r²SCAN gives an O atom (bonded to 3 In and 1 Ga; 2.50 Å from the defect) at interstitial H (charge +1; as a hydroxyl; nearest metals Ga at 2.4 Å, Zn at 2.5 Å, In at 2.5 Å, Zn at 2.7 Å and In at 2.7 Å) in amorphous 4:2:3 indium-gallium-zinc oxide (remark: not checked against measurements; a learned potential made the glass; without the cell's charged background, about 0.2 eV higher per unit of positive charge; with the core hole its sign may differ) an initial-state O 1s binding-energy shift (relative to its element's mean in the defect-free film) of 0.57 eV and an initial-state O 1s binding-energy shift (relative to the same atom without the defect) of 0.21 eV. r²SCAN gives an O atom (bonded to 1 In, 1 Ga and 1 Zn; 3.64 Å from the defect) at interstitial H (charge +1; as a hydroxyl; nearest metals Ga at 2.3 Å, Ga at 2.4 Å, In at 2.6 Å, Ga at 3.0 Å and Ga at 3.0 Å) in melt-quenched amorphous InGaZnO4 (quench rate 3 K/ps) (remark: not checked against measurements; a learned potential made the glass; without the cell's charged background, about 0.2 eV higher per unit of positive charge; with the core hole its sign may differ) an initial-state O 1s binding-energy shift (relative to its element's mean in the defect-free film) of -0.17 eV and an initial-state O 1s binding-energy shift (relative to the same atom without the defect) of 0.07 eV. r²SCAN predicts that an O atom (bonded to 2 Ga and 1 Zn; to 2 Ga and 2 Zn without the defect; 3.83 Å from the defect) at interstitial H (charge -1; as a hydroxyl; nearest metals Ga at 2.2 Å, Ga at 2.4 Å, Zn at 2.4 Å, Zn at 2.6 Å and Zn at 2.7 Å) in amorphous Ga-Zn-O with Ga:Zn = 1:1 (remark: not checked against measurements; a learned potential made the glass; metals trap two of the electrons, and in HSE06 such forms are almost never as stable as charge +1; includes a lasting rearrangement of the glass; without the cell's charged background, about 0.2 eV higher per unit of positive charge; with the core hole its sign may differ) has an initial-state O 1s binding-energy shift (relative to its element's mean in the defect-free film) of 0.02 eV and an initial-state O 1s binding-energy shift (relative to the same atom without the defect) of -0.09 eV. r²SCAN gives an O atom (bonded to 4 In; 3.54 Å from the defect) at an O vacancy holding two H (charge 0; as two H on metals; the missing O was bonded to 3 In; nearest metals In at 2.0 Å, In at 2.2 Å, In at 2.5 Å, Zn at 2.6 Å and In at 3.6 Å) in amorphous 3:1:1 indium-gallium-zinc oxide (remark: not checked against measurements; a learned potential made the glass; with the core hole its sign may differ) an initial-state O 1s binding-energy shift (relative to its element's mean in the defect-free film) of 0.48 eV and an initial-state O 1s binding-energy shift (relative to the same atom without the defect) of -0.02 eV. r²SCAN gives an O atom (bonded to 3 In and 1 Ga; 3.40 Å from the defect) at an O vacancy holding one H (charge +1; as H on metal; the missing O was bonded to 3 In and 1 Zn; nearest metals In at 1.9 Å, In at 2.2 Å, In at 2.3 Å, Ga at 3.5 Å and Zn at 3.5 Å) in amorphous In-Ga-Zn oxide (In:Ga:Zn = 2:1:1) (remark: not checked against measurements; a learned potential made the glass; includes a lasting rearrangement of the glass; without the cell's charged background, about 0.2 eV higher per unit of positive charge; with the core hole its sign may differ) an initial-state O 1s binding-energy shift (relative to its element's mean in the defect-free film) of 0.32 eV and an initial-state O 1s binding-energy shift (relative to the same atom without the defect) of 0.11 eV. r²SCAN gives an O atom (bonded to 4 In; 3.38 Å from the defect) at an O vacancy holding two H (charge +2; as one H on metal and a hydroxyl; the missing O was bonded to 2 In and 2 Ga; nearest metals Ga at 2.0 Å, In at 2.2 Å, Ga at 2.2 Å, In at 2.7 Å and Ga at 3.4 Å) in amorphous In-Ga-O with In:Ga = 3:1 (remark: not checked against measurements; a learned potential made the glass; without the cell's charged background, about 0.2 eV higher per unit of positive charge; with the core hole its sign may differ) an initial-state O 1s binding-energy shift (relative to its element's mean in the defect-free film) of 0.30 eV and an initial-state O 1s binding-energy shift (relative to the same atom without the defect) of 0.28 eV. r²SCAN gives an O atom (bonded to 2 In and 2 Zn; 3.56 Å from the defect) at an O vacancy holding two H (charge +2; as one H on metal and a hydroxyl; the missing O was bonded to 4 In; nearest metals In at 2.0 Å, In at 2.2 Å, In at 2.3 Å, In at 2.5 Å and Ga at 3.5 Å) in amorphous In-Ga-Zn oxide (In:Ga:Zn = 3:1:2) (remark: not checked against measurements; a learned potential made the glass; includes a lasting rearrangement of the glass; without the cell's charged background, about 0.2 eV higher per unit of positive charge; with the core hole its sign may differ) an initial-state O 1s binding-energy shift (relative to its element's mean in the defect-free film) of 0.38 eV and an initial-state O 1s binding-energy shift (relative to the same atom without the defect) of 0.16 eV. r²SCAN gives an O atom (bonded to 1 In and 2 Zn; 3.60 Å from the defect) at interstitial H (charge -1; as H on metal; nearest metals In at 1.9 Å, In at 2.0 Å, In at 2.2 Å, Zn at 2.9 Å and In at 3.5 Å) in amorphous 5:1:6 indium-gallium-zinc oxide (remark: not checked against measurements; a learned potential made the glass; usually not the lowest form at this charge; includes a lasting rearrangement of the glass; without the cell's charged background, about 0.2 eV higher per unit of positive charge; with the core hole its sign may differ) an initial-state O 1s binding-energy shift (relative to its element's mean in the defect-free film) of -0.24 eV and an initial-state O 1s binding-energy shift (relative to the same atom without the defect) of 0.15 eV. r²SCAN predicts that an O atom (bonded to 2 In and 2 Zn; to 3 In and 1 Zn without the defect; 2.25 Å from the defect) at an O vacancy holding two H (charge 0; as two H on metals; the missing O was bonded to 2 In and 1 Zn; nearest metals Zn at 1.9 Å, In at 2.0 Å, In at 2.1 Å, In at 3.1 Å and In at 3.4 Å) in amorphous In-Zn-O with In:Zn = 1:1 (remark: not checked against measurements; a learned potential made the glass; includes a lasting rearrangement of the glass; with the core hole its sign may differ) has an initial-state O 1s binding-energy shift (relative to its element's mean in the defect-free film) of 0.09 eV and an initial-state O 1s binding-energy shift (relative to the same atom without the defect) of 0.11 eV. r²SCAN predicts that an O atom (bonded to 1 In, 1 Ga and 1 Zn; 2.91 Å from the defect) at an O vacancy holding two H (charge +2; as one H on metal and a hydroxyl; the missing O was bonded to 1 Ga and 3 Zn; nearest metals Zn at 1.8 Å, Zn at 1.9 Å, Zn at 2.1 Å, Ga at 2.4 Å and In at 3.4 Å) in amorphous 1:2:1 indium-gallium-zinc oxide (remark: not checked against measurements; a learned potential made the glass; without the cell's charged background, about 0.2 eV higher per unit of positive charge; with the core hole its sign may differ) has an initial-state O 1s binding-energy shift (relative to its element's mean in the defect-free film) of 0.34 eV and an initial-state O 1s binding-energy shift (relative to the same atom without the defect) of 0.20 eV. r²SCAN gives an O atom (bonded to 2 In and 1 Ga; to 2 In and 2 Ga without the defect; 2.75 Å from the defect) at interstitial H (charge -1; as H on metal; nearest metals Ga at 1.6 Å, Ga at 2.9 Å, Ga at 3.1 Å, In at 3.2 Å and In at 3.2 Å) in amorphous In-Ga-Zn oxide (In:Ga:Zn = 1:4:1) (remark: not checked against measurements; a learned potential made the glass; usually not the lowest form at this charge; includes a lasting rearrangement of the glass; without the cell's charged background, about 0.2 eV higher per unit of positive charge; with the core hole its sign may differ) an initial-state O 1s binding-energy shift (relative to its element's mean in the defect-free film) of -0.14 eV and an initial-state O 1s binding-energy shift (relative to the same atom without the defect) of -0.49 eV. r²SCAN predicts that an O atom (bonded to 1 In, 1 Ga and 2 Zn; 3.06 Å from the defect) at interstitial H (charge -1; as H on metal; nearest metals Ga at 1.5 Å, Zn at 2.6 Å, Ga at 3.0 Å, Ga at 3.0 Å and Ga at 3.1 Å) in amorphous 1:3:2 indium-gallium-zinc oxide (remark: not checked against measurements; a learned potential made the glass; usually not the lowest form at this charge; without the cell's charged background, about 0.2 eV higher per unit of positive charge; with the core hole its sign may differ) has an initial-state O 1s binding-energy shift (relative to its element's mean in the defect-free film) of -0.41 eV and an initial-state O 1s binding-energy shift (relative to the same atom without the defect) of -0.20 eV.